Computed values

Ir1 Mn1 O4 (space group C2/m, monoclinic) was studied in rVV10, where its minimum distance from Ir to any other atom equals 2.027 Å. Within r²SCAN, Ir1 Ti7 (space group P2/m, monoclinic) is found to have a minimum distance from Ir to any other atom of 2.660 Å.